[r2SCAN meta-GGA] O interstitial in amorphous In-Ga-Zn-O (In:Ga:Zn = 1:2:1), charge 0, as a peroxide ion, with O bonded to Ga at 1.97 Å, Zn at 2.06 Å, and O bonded to In at 2.15 Å, In at 2.16 Å (remark: a learned potential made the glass): O-O bond length = 1.469 Å, highest harmonic wavenumber of the defect's atoms, with the host held = 907 cm-1, mean Bader charge of that O = -0.69 e
[r2SCAN meta-GGA] (O2)_i in a-InZnO (In:Zn = 1:1), charge 0, as a triplet O2 molecule, with O bonded to In at 2.60 Å, and O bonded to Zn at 2.29 Å, Zn at 2.40 Å (remark: a learned potential made the glass): O-O bond length = 1.232 Å, highest harmonic wavenumber of the defect's atoms, with the host held = 1384 cm-1, mean Bader charge of that O = -0.15 e
[r2SCAN meta-GGA] interstitial O in amorphous InGaZnO4 of low density (4.75 g/cm³), charge 0, as a peroxide ion, with O bonded to Ga at 1.91 Å, In at 2.21 Å, and O bonded to Zn at 2.06 Å, In at 2.22 Å (remark: a learned potential made the glass): O-O bond length = 1.479 Å, highest harmonic wavenumber of the defect's atoms, with the host held = 889 cm-1, mean Bader charge of that O = -0.71 e
[r2SCAN meta-GGA] interstitial O2 in a-InGaZnO with In:Ga:Zn = 1:1:2, charge -1, as a superoxide ion, with O bonded to Zn at 2.16 Å, and O bonded to Ga at 2.13 Å (remark: a learned potential made the glass): O-O bond length = 1.320 Å, highest harmonic wavenumber of the defect's atoms, with the host held = 1195 cm-1, mean Bader charge of that O = -0.40 e
[r2SCAN meta-GGA] interstitial O in non-crystalline In-Ga oxide of metal ratio In:Ga = 1:5, charge 0, as a peroxide ion, with O bonded to Ga at 1.88 Å, In at 2.13 Å, and O bonded to Ga at 1.86 Å (remark: a learned potential made the glass): O-O bond length = 1.467 Å, highest harmonic wavenumber of the defect's atoms, with the host held = 936 cm-1, mean Bader charge of that O = -0.70 e
[r2SCAN meta-GGA] interstitial O2 in a-InGaZnO with In:Ga:Zn = 1:3:2, charge -2, as a peroxide ion, with O bonded to Ga at 2.01 Å, Ga at 2.22 Å, In at 2.34 Å, Zn at 2.48 Å, and O bonded to Zn at 1.96 Å, In at 2.26 Å, In at 2.62 Å (remark: a learned potential made the glass): O-O bond length = 1.473 Å, highest harmonic wavenumber of the defect's atoms, with the host held = 880 cm-1, mean Bader charge of that O = -0.72 e
[r2SCAN meta-GGA] interstitial O in non-crystalline In-Zn oxide of metal ratio In:Zn = 5:1, charge 0, as a peroxide ion, with O bonded to In at 2.26 Å, In at 2.33 Å, and O bonded to Zn at 2.06 Å, In at 2.29 Å, In at 2.36 Å (remark: a learned potential made the glass): O-O bond length = 1.488 Å, highest harmonic wavenumber of the defect's atoms, with the host held = 829 cm-1, mean Bader charge of that O = -0.71 e
[r2SCAN meta-GGA] interstitial O in non-crystalline In-Ga oxide of metal ratio In:Ga = 2:1, charge 0, as a peroxide ion, with O bonded to In at 2.14 Å, In at 2.15 Å, and O bonded to In at 2.27 Å, In at 2.28 Å, In at 2.63 Å (remark: a learned potential made the glass): O-O bond length = 1.470 Å, highest harmonic wavenumber of the defect's atoms, with the host held = 887 cm-1, mean Bader charge of that O = -0.72 e
[r2SCAN meta-GGA] interstitial O2 in a-Ga2O3, charge -1, as a superoxide ion, with O bonded to Ga at 2.08 Å, Ga at 2.24 Å, and O bonded to Ga at 2.14 Å (remark: a learned potential made the glass): O-O bond length = 1.325 Å, highest harmonic wavenumber of the defect's atoms, with the host held = 1167 cm-1, mean Bader charge of that O = -0.42 e
[r2SCAN meta-GGA] interstitial O2 in a-InGaZnO with In:Ga:Zn = 1:1:4, charge -1, as a superoxide ion, with O bonded to Zn at 2.18 Å, and O bonded to Ga at 2.07 Å, Zn at 2.26 Å (remark: a learned potential made the glass): O-O bond length = 1.328 Å, highest harmonic wavenumber of the defect's atoms, with the host held = 1165 cm-1, mean Bader charge of that O = -0.41 e
[r2SCAN meta-GGA] interstitial O in amorphous In-Ga-Zn oxide (In:Ga:Zn = 2:1:2), charge 0, as a peroxide ion, with O bonded to Zn at 2.10 Å, In at 2.20 Å, In at 2.21 Å, and O bonded to In at 2.28 Å, In at 2.41 Å, In at 2.51 Å (remark: a learned potential made the glass): O-O bond length = 1.474 Å, highest harmonic wavenumber of the defect's atoms, with the host held = 840 cm-1, mean Bader charge of that O = -0.72 e
[r2SCAN meta-GGA] an interstitial O2 molecule in amorphous In-Ga-Zn oxide (In:Ga:Zn = 5:1:6), charge -2, as a peroxide ion, with O bonded to Zn at 2.10 Å, Zn at 2.10 Å, In at 2.20 Å, and O bonded to Zn at 2.09 Å, In at 2.31 Å (remark: a learned potential made the glass): O-O bond length = 1.479 Å, highest harmonic wavenumber of the defect's atoms, with the host held = 865 cm-1, mean Bader charge of that O = -0.72 e
[r2SCAN meta-GGA] interstitial O in non-crystalline Ga-Zn oxide of metal ratio Ga:Zn = 2:1, charge 0, as a peroxide ion, with O bonded to Ga at 1.89 Å, Ga at 2.00 Å, Zn at 2.45 Å, and O bonded to Zn at 1.97 Å, Ga at 2.07 Å (remark: a learned potential made the glass): O-O bond length = 1.492 Å, highest harmonic wavenumber of the defect's atoms, with the host held = 861 cm-1, mean Bader charge of that O = -0.71 e
[r2SCAN meta-GGA] (O2)_i in a-InGaO (In:Ga = 3:1), charge -1, as a superoxide ion, with O bonded to In at 2.28 Å, In at 2.33 Å, and O bonded to In at 2.50 Å (remark: a learned potential made the glass): O-O bond length = 1.344 Å, highest harmonic wavenumber of the defect's atoms, with the host held = 1114 cm-1, mean Bader charge of that O = -0.42 e
[r2SCAN meta-GGA] interstitial O2 in a-InGaZnO with In:Ga:Zn = 3:1:1, charge 0, as a triplet O2 molecule, with O bonded to no metal, and O bonded to no metal (remark: a learned potential made the glass): O-O bond length = 1.209 Å, highest harmonic wavenumber of the defect's atoms, with the host held = 1560 cm-1, mean Bader charge of that O = -0.06 e
[r2SCAN meta-GGA] (O2)_i in a-InGaO (In:Ga = 1:2), charge -2, as a peroxide ion, with O bonded to Ga at 2.07 Å, Ga at 2.19 Å, and O bonded to Ga at 2.00 Å (remark: a learned potential made the glass): O-O bond length = 1.483 Å, highest harmonic wavenumber of the defect's atoms, with the host held = 861 cm-1, mean Bader charge of that O = -0.71 e